Simulation summary

With r2SCAN meta-GGA, we obtain for NaLiZnB2O5 [P-1, no. 2] a magnetic moment per atom of 0.0 μ_B/atom.